DFT results

formula  case  theory  remark  result
reaction C6H6* → cyclo[CCHCHCHCHCH]* + H* on Si-terminated tetragonal MoSi2(112)  -  harmonic transition-state theory on RPBE//rev-vdW-DF2  -  log10 of the reverse rate coefficient in s⁻¹ per surface site at 300 °C, for unit coverages of the reacting species -1.4; log10 of the fraction of gas-phase collisions with the surface that lead to reaction at 300 °C -11.6
O-transfer step from adsorbed O3 to the Ru(10-11) surface, O3* → O2* + O*  -  harmonic transition-state theory on optB88-vdW//rev-vdW-DF2  the same calculation in rev-vdW-DF2 missed its lab check on barriers; it probably has a faster way to split; no saddle, as the path falls straight to the products; a reactant or product has no intact minimum  log10 of the reverse rate coefficient in s⁻¹ per surface site at 300 °C, for unit coverages of the reacting species -10.5
dissociation of adsorbed SiHN(CH3)2 into adsorbed N(CH3)2 and SiH on the Si-terminated (112) surface of tetragonal WSi2  -  harmonic transition-state theory on RPBE//rev-vdW-DF2  -  log10 of the reverse rate coefficient in s⁻¹ per surface site at 300 °C, for unit coverages of the reacting species 9.7
surface dissociation step AlHI2* + * → AlI2* + H* on Al/Co-terminated CoAl(110)  -  harmonic transition-state theory on rev-vdW-DF2  this method missed its lab check on barriers; a bond is so stretched that an adsorbate may be little more than its pieces; only an estimate, as no saddle converged  log10 of the reverse rate coefficient in s⁻¹ per surface site at 300 °C, for unit coverages of the reacting species 5.0
reaction Ti(N(CH3)2)4* → Ti(N(CH3)2)3* + N(CH3)2* on Si-terminated C54-TiSi2(111) precovered with 8.8 Si per nm²  1.82 nm² cell  harmonic transition-state theory on r2SCAN+rVV10//rev-vdW-DF2  the same calculation in rev-vdW-DF2 missed its lab check on clean surfaces' barriers; the surface itself rearranges; the barrier may be far too high, as the path may not begin at the reactant's lowest pose; the search may have missed a lower arrangement of the layer; DFT didn't follow the whole path  log10 of the reverse rate coefficient in s⁻¹ per surface site at 300 °C, for unit coverages of the reacting species -0.2
the reaction Al(CH3CH(CH2)CH3)I2* → AlI2* + CH3CH(CH2)CH3* on Al-terminated Al3Ti(110)  -  harmonic transition-state theory on optB88-vdW//rev-vdW-DF2  the same calculation in rev-vdW-DF2 missed its lab check on barriers  log10 of the reverse rate coefficient in s⁻¹ per surface site at 300 °C, for unit coverages of the reacting species 10.3; log10 of the fraction of gas-phase collisions with the surface that lead to reaction at 300 °C 0.0
the reaction Ir(CH2CHCH2)3* → Ir(CH2CHCH2)2* + CH2CHCH2* on Ir(111)  -  harmonic transition-state theory on RPBE//rev-vdW-DF2  only an estimate, as no saddle converged  log10 of the reverse rate coefficient in s⁻¹ per surface site at 300 °C, for unit coverages of the reacting species -14.6; log10 of the fraction of gas-phase collisions with the surface that lead to reaction at 300 °C -15.0
reaction Mo((CH3)3CN)2(N(CH3)2)* → Mo((CH3)3CN)(N(CH3)2)* + (CH3)3CN* on Mo(321)  -  harmonic transition-state theory on RPBE//rev-vdW-DF2  a ligand is bound by another atom than usual  log10 of the reverse rate coefficient in s⁻¹ per surface site at 300 °C, for unit coverages of the reacting species -4.4